When a single copper adatom on copper (100) with palladium on a quarter of the top-layer lattice sites is calculated with r2SCAN+rVV10 (remark: the added element's arrangement is assumed), the shortest interatomic distance to Cu at the equilibrium adsorption site (lowest in energy) is 2.35 Å, the vertical distance above the outermost atom of the clean surface, at the minimum-energy site is 1.52 Å, the net atomic charge from Bader analysis at the most stable site is 0.05 e and the adatom spin moment magnitude (Hirshfeld) at the preferred adsorption site is 0.00 μ_B.
When the surface reaction Rh(CH3)Cl2(ads) + H(ads) → RhCl2(ads) + CH4(ads) on Rh(111) is calculated with optB88-vdW//rev-vdW-DF2 (remark: this method puts whole depositions too far uphill), the ΔrE for separately adsorbed species is -0.26 eV.